crystal, symmetry, system, method, result, measured
intermetallic Dy₂Tl₅In, "I4/mmm, tetragonal", -, DFT (PBEsol), average linear CTE at 300 K from full quasi-harmonic PBEsol calculations 23.3 10⁻⁶/K; magnitude ratio of negative to positive mode contributions to the CTE at 300 K (PBEsol) 0.0 %; mismatch between the PBEsol mean linear thermal expansion coefficient at 300 K and 21 × 10⁻⁶ K⁻¹ 0.9 10⁻⁶/K, -
TlBa₂PaO₆ (thallium barium protactinium oxide), "C2/m, monoclinic", -, hybrid DFT (HSE06), computed minimum vertical gap between the valence and conduction bands 4.12 eV, -
K₃Au₂(CN)₂, "C2/m, monoclinic", -, DFT (r2SCAN), net spin moment 0.00 μ_B/atom, -
intermetallic LuPdGa₂, "Cmcm, orthorhombic", -, DFT (r2SCAN), formation energy -0.82 eV atom⁻¹, -
Pd2HfIn, Fm-3m, -, DFT (r2SCAN), mean absorption cross section per unit volume of a small sphere in water at wavelengths from 700 to 1350 nm 6.2 μm² per μm³; mean absorption cross section per unit volume of a small sphere in water at wavelengths from 400 to 700 nm 19.5 μm² per μm³, -
intermetallic Li₂Pt₃Cd₇, "P-3m1, trigonal", -, "r2SCAN, for the best-conducting or the mean polarisation", lowest plasmon energy for the most conductive or the average polarisation 10.71 eV, -
vanadium pentasulfide, "C2/m, monoclinic", -, DFT (r2SCAN), density ρ 3.16 g/cm^3; ΔE vs. competing phases 236 meV per atom; energy of cohesion 4.12 eV atom⁻¹; density of states at the Fermi level 0.33 per eV per atom, V2S5 (phase not stated): density 3 g/cm³ (specific gravity)
Nb₆CO₂, "P-31m, trigonal", -, DFT (r2SCAN), density ρ 8.05 g/cm^3; ΔE vs. competing phases 80 meV per atom; energy of cohesion 6.87 eV atom⁻¹; density of states at the Fermi level 0.57 per eV per atom, -
scheelite-type CaZnF₄, -, -, DFT (r2SCAN), bulk modulus B 78 GPa, -
lead chloride iodide, "P4/nmm, tetragonal", -, rev-vdW-DF2, density ρ 6.68 g/cm^3, -
LiSc2Pb, I4/mmm, -, DFT (r2SCAN), average volume per atom 22.0 Å³ per atom, -
NaZnNb₃O₉ (sodium zinc niobium oxide), "Cc, monoclinic", -, PBE0, computed bandgap 3.98 eV, -
TiGe₂TeF₆, "P1, triclinic", -, r2SCAN+rVV10, computed minimum vertical gap between the valence and conduction bands 0.76 eV, -
zinc antimony nitride, "Imm2, orthorhombic", temperature: 300, "PET-MAD, anharmonic (SCPH), static frequency at 300 K, on a structure that the potential relaxed and DFT didn't", static frequency of the lowest-lying zone-centre optic mode at 300 K by SCPH with a machine-learning interatomic potential 131 cm⁻¹, -
intermetallic BaPdSn₂Bi, "I4mm, tetragonal", -, DFT (r2SCAN), computed bandgap 0.00 eV, -
BePO₂N, "Cc, monoclinic", -, r2SCAN+rVV10, formation energy -2.12 eV atom⁻¹, -